{"formula": "w-AlN", "case": "carbon–hydrogen complex (C_{N}–H_{i}), charge -1, spin 1/2, about Cs symmetry, nucleus: Al with 3 N at 1.90 to 1.92 Å and 1 C at 1.92 Å, 3.64 Å from the atom with the most spin", "xc": "DD-PBE0 on HSE06 geometries", "remark": "this charge is never the stable one; the isotropic part lacks core polarization", "²⁷Al isotropic hyperfine coupling constant [MHz]": 172, "²⁷Al anisotropic hyperfine constant b (A∥ = a + 2b) [MHz]": 12.1}
{"formula": "HN(CH3)2* on Si-terminated Mo3Si(110)", "xc": "rev-vdW-DF2", "remark": "this method missed its lab check", "adsorbate binding energy (negative = attractive) [eV]": -1.23, "reaction energy to form it from the gases CH4, NH3 and H2 [eV]": 0.67}
{"formula": "Sc-substituted rutile TiO2 (8-f.u. supercell, 2 Sc_Ti, 1 oxygen vacancy)", "case": "lowest arrangement found, (110) film at +2% biaxial strain, space group Cm, the ideal rutile cell's axes a ≤ b, single domain at 0 K and fixed strain", "xc": "GGA-PBEsol", "remark": "the same calculation in r2SCAN+rVV10 missed its lab check; functionals disagree on whether it's polar; for one orientation of the dopants; the cell is polar, so this may be a frozen ferroelectric's response; undoped rutile TiO2 comes out much too soft", "static relative permittivity ε_r (lowest principal value)": 23.8, "intermediate principal component of the diagonalized static dielectric tensor": 60.5, "maximum static dielectric eigenvalue ε_max": 230}
{"formula": "O vacancy with added N near the amorphous HfO2/amorphous InGaZn4O7 interface", "case": "1.8 Å into the amorphous InGaZn4O7 from interface 1", "xc": "r²SCAN", "remark": "one site in one model; a metastable level in HSE06; the glass itself may hold the carrier; the same calculation in HSE06 missed its lab check", "thermodynamic transition level ε(0/-1) relative to the valence band maximum of amorphous InGaZn4O7 [eV]": 1.22}
{"formula": "non-crystalline Ga-Zn oxide of metal composition Ga:Zn = 2:1", "case": "O atom (neighbours Ga at 1.84 Å (which has 3 O), Ga at 1.88 Å (4 O), Zn at 1.97 Å (4 O); 2.86 Å from the defect) at an O vacancy holding one H (charge 0; as H on metal; the missing O was bonded to 3 Ga; nearest metals Ga at 1.7 Å, Ga at 1.9 Å, Ga at 2.2 Å, Zn at 3.1 Å and Ga at 3.1 Å)", "xc": "r²SCAN", "remark": "not checked against measurements; a learned potential made the glass; this form is never the stable one in HSE06", "isotropic ¹⁷O hyperfine constant a_iso [MHz]": -62.5, "¹⁷O HFC tensor principal value of least magnitude [MHz]": -48.7, "¹⁷O hyperfine principal value (intermediate in magnitude) [MHz]": -49.0, "¹⁷O hyperfine tensor eigenvalue of greatest magnitude [MHz]": -89.9}
{"formula": "a single Ni adatom on monolayer MoS2 under 1.5% of biaxial tension", "xc": "rev-vdW-DF2", "remark": "the same calculation in r2SCAN+rVV10 missed its lab check on metal adatoms; the program warned about an electronic state", "adatom adsorption energy, E_ads = E(slab+atom) − E(slab) − E(atom) [eV]": -3.483}
{"formula": "aqueous conversion of [Hf(C3H4O3)(OH)2(H2O)3] (pentagonal bipyramidal, singlet, ligand bound by 1 alcohol O and 1 carboxyl O) to [Hf(C3H4O3)(OH)2(H2O)2] (octahedral, singlet, ligand bound by 1 alcohol O and 1 carboxyl O)", "case": "balanced by liquid water; ligand, in any protonation state: L-lactate", "xc": "r2SCAN-D4/SMD//B3LYP-D4 with no outer waters", "remark": "not checked against measurements", "standard Gibbs energy change (ΔG°, 25 °C) [kJ/mol]": -14.2}
{"formula": "amorphous InGaZnO4 (cooled at 270 K/ps)", "case": "O atom (bonded to 2 In and 1 Ga; to 2 In, 1 Ga and 1 Zn without the defect; 2.64 Å from the defect) at an O vacancy holding one H (charge -1; as H on metal; the missing O was bonded to 1 In, 1 Ga and 1 Zn; nearest metals Zn at 1.6 Å, In at 2.0 Å, Ga at 2.5 Å, Zn at 3.1 Å and Zn at 3.5 Å)", "xc": "LAK on r2SCAN geometries", "remark": "such values missed their lab check; a learned potential made the glass; it may ionize in a larger cell; metals trap two of the electrons, and in HSE06 such forms are almost never as stable as charge +1; includes a lasting rearrangement of the glass", "C_Q (e²qQ/h) of ¹⁷O [MHz]": -2.52}
{"formula": "substitutional Ti on the Al site at the Σ3 (111)[1-10] symmetric tilt grain boundary of CsCl-type NiAl", "case": "one solute atom per 0.57 nm²", "xc": "RPBE", "remark": "not checked against measurements", "segregation energy at the most stable site, relative to a substitutional site in bulk NiAl (negative = favorable segregation) [eV]": -0.29}
{"formula": "amorphous In-Ga-Zn-O (In:Ga:Zn = 1:4:1)", "case": "Ga atom (with a share of the trapped electrons; neighbours O at 1.86, 1.89 and 1.97 Å; nearest metal In at 2.77 Å; 1.41 Å from the defect) at an O vacancy holding one H (charge -1; as H on metal; the missing O was bonded to 1 In and 2 Ga; nearest metals Ga at 1.4 Å, In at 1.9 Å, Ga at 2.1 Å, In at 3.4 Å and Ga at 3.5 Å)", "xc": "r²SCAN", "remark": "such values missed their lab check; a learned potential made the glass; metals trap two of the electrons, and in HSE06 such forms are almost never as stable as charge +1", "⁷¹Ga quadrupolar coupling constant C_Q [MHz]": -17.8, "EFG asymmetry parameter η": 0.75}
{"formula": "gas-phase ligand exchange RhCp(CO)2 + AlCl3 → RhCl(CO)2 + AlCpCl2", "xc": "transition-state theory with Eckart tunneling on PW6B95-D3(BJ)//ωB97X-D3(BJ)", "remark": "not checked against measurements; in ωB97M-V at 300 °C it's limited by the products' separation, so only an upper bound", "decadic logarithm of the reaction rate constant in cm³ per molecule per second at 100 °C in the high-pressure limit": -28.0, "decadic logarithm of the reaction rate constant in cm³ per molecule per second at 200 °C in the high-pressure limit": -23.8, "decadic logarithm of the reaction rate constant in cm³ per molecule per second at 300 °C in the high-pressure limit": -21.0, "decadic logarithm of the reaction rate constant in cm³ per molecule per second at 400 °C in the high-pressure limit": -19.1}
{"formula": "the reaction Rh(acac)(CO)2* → Rh(CH3C(O)CHC(CH2)O)(CO)2* + H* on Rh(111) precovered with 5.7 NH per nm²", "case": "1.57 nm² cell, acac: acetylacetonate", "xc": "harmonic transition-state theory on RPBE//rev-vdW-DF2", "remark": "the barrier may be too high, as the path starts above the reactants' lowest state; may be too fast, as any rise to the separated fragments isn't counted", "lg(k_fwd/s⁻¹) at 200 °C": -4.3, "lg(k_fwd/s⁻¹) at 300 °C": -1.6, "lg(k_fwd/s⁻¹) at 400 °C": 0.4, "base-10 logarithm of the reaction probability per incident gas molecule at 300 °C, if not blocked by the layer": -19.3}
{"formula": "hexagonal Be", "sg": "P63/mmc", "case": "mode I cleavage on (10-10), cut between atomic planes 1.31 Å apart", "xc": "r²SCAN", "traction at a rigid opening displacement of 0.15 Å [GPa]": 19.0, "traction at a rigid opening displacement of 0.3 Å [GPa]": 29.7, "traction at a rigid opening displacement of 0.45 Å [GPa]": 34.2, "traction at a rigid opening displacement of 0.54 Å [GPa]": 34.7, "traction at a rigid opening displacement of 0.6 Å [GPa]": 34.5, "traction at a rigid opening displacement of 0.8 Å [GPa]": 31.2}
{"formula": "first transition state in the aqueous cleavage of the Si-Si bond of Si(OH)3-SiH3 (a cluster model of silicon) by F⁻", "case": "3 further explicit waters, etchant at 1 mol/L, associative path; at this point: Si-F forms", "xc": "ωB97M-V/SMD//B3LYP-D4", "WBI(Si–Si_leaving)": 0.88, "intrinsic atomic orbital partial charge on the central silicon atom [e]": 1.55, "IAO atomic charge on the departing Si atom [e]": 0.27, "Wiberg bond order (WBO) of the forming silicon–fluorine bond": 0.24}
{"formula": "suspended 2-cation-layer-thick membrane cut parallel to the (010) plane of polar orthorhombic HfO2 (Pmn2_1)", "case": "indexed on a 3.4 × 5.1 × 3.8 Å cell, bare", "xc": "one-shot HSE06 on r2SCAN+rVV10 orbitals and geometries", "remark": "not checked against measurements", "surface energy per unit area (mean of both faces) [J/m²]": 0.74, "energy with respect to the bulk monoclinic (P21/c) phase [meV per cation]": 730.9, "energy of the uncleaved crystal above the bulk monoclinic phase (space group P21/c) [meV per cation]": 136.2}
{"formula": "amorphous In-Ga-Zn oxide (In:Ga:Zn = 1:1:4)", "case": "O atom (bonded to 1 In and 3 Zn; 2.99 Å from the defect) at an O vacancy (charge 0; the missing O was bonded to 4 Zn; nearest metals Zn at 1.5 Å, Zn at 1.8 Å, Zn at 1.9 Å, Zn at 3.2 Å and Zn at 3.3 Å)", "xc": "LAK on r2SCAN geometries", "remark": "such values missed their lab check; a learned potential made the glass", "C_Q (e²qQ/h) of ¹⁷O [MHz]": 3.83}
{"formula": "interstitially incorporated Li in amorphous La2O3", "case": "Fermi level at mid-gap", "xc": "r2SCAN+rVV10 on r2SCAN geometries", "remark": "not checked against measurements; a learned potential made the glass", "minimum-energy charge state q [e]": 1}
{"formula": "α-cristobalite SiO2 cut along the (101) plane and hydroxylated to 4.9 Q³ Si–OH groups per nm²", "case": "etch step (*O)2SiCl2 + HF(g) → (*O)SiCl2F + *OH (HF breaking the Si-O back bond; once the site has reacted with 1 HCl), 1.63 nm² cell", "xc": "HSE06-D3(BJ)//r2SCAN+rVV10", "computed E_gap (thin slab, incl. surface states, before reaction) [eV]": 7.56, "slab HOMO energy vs. vacuum before the reaction step [eV]": -8.98, "E_LUMO − E_vac of the slab before reaction [eV]": -1.42, "computed thin-slab band gap including surface states at the transition state [eV]": 7.40, "computed energy gap E_g of the thin slab with its surface states after reaction, before product desorption [eV]": 7.58}
{"formula": "polar Pca2₁ HfO2 with cation-site fractions of 12.5% Gd and 12.5% Nb", "case": "stress-free, one quasi-random Hf24Gd4Nb4O64 cell", "xc": "HSE", "remark": "not checked against measurements; 4f levels left out", "computed energy band gap (counting any defect levels) [eV]": 4.70}
{"formula": "surface reaction BOH_ads → OH_ads + B_ads on single-crystal Mo(110)", "xc": "rev-vdW-DF2", "remark": "not checked against measurements", "ΔE_rxn (species adsorbed separately) [eV]": 0.03}
{"formula": "β-Si3N4(0001) with 6.0 NH2 and 6.0 NH per nm²", "case": "band of the scissor of NH2 bonded to Si (mixed with the antisymmetric deformation of CH3 bonded to N; one mode per cell) at the reacting site after the step N-H* + SiMe2(NMe2)2 → N-SiMe2(NMe2)* + HNMe2, 1.5 nm² cell", "xc": "GGA-PBEsol", "remark": "not checked against measurements; the product may have lower forms; rough, from few k-points", "integrated IR absorption intensity per cell, summed over both in-plane polarisations [km/mol]": 6.1}
{"formula": "clean tungsten (110) surface", "case": "reaction Hf(NEtMe)4 → C12H31HfN4* + H* (by C-H scission; Hf(NEtMe)4 = tetrakis(ethylmethylamido)hafnium) at a full inhibitor layer of ethanol (bound by EtOH → C2H5O* + ½ H2; 6.7 per nm²), less one molecule per cell,, 1.48 nm² cell", "xc": "r2SCAN+rVV10", "remark": "the reference layer relaxed to a lower form", "C–H distance between the reacting atoms in the transition state [Å]": 1.59, "H–W distance between the reacting atoms in the transition state [Å]": 2.08, "C–W distance between the reacting atoms in the transition state [Å]": 2.49}
{"formula": "atomic H adsorbed on Al-terminated RuAl(100) precovered with 7.4 Al per nm²", "case": "1.07 nm² cell", "xc": "rev-vdW-DF2", "d_min(H–Al), adsorbate H to surface Al [Å]": 1.82}
{"formula": "gaseous LaCl2(NCO)", "case": "name: dichloro(isocyanato)lanthanum", "xc": "binary-encounter-Bethe (BEB) theory on Hartree-Fock orbitals with an ωB97M-V threshold", "remark": "not checked against measurements; Hartree-Fock's electronic state may differ from DFT's", "total ionisation cross section σ_ion for 12 eV electrons [Å²]": 0.142, "total ionisation cross section σ_ion for 15 eV electrons [Å²]": 1.99, "total ionisation cross section σ_ion for 20 eV electrons [Å²]": 5.31, "total ionisation cross section σ_ion for 30 eV electrons [Å²]": 9.80, "total ionisation cross section σ_ion for 50 eV electrons [Å²]": 13.8, "total ionisation cross section σ_ion for 70 eV electrons [Å²]": 14.8}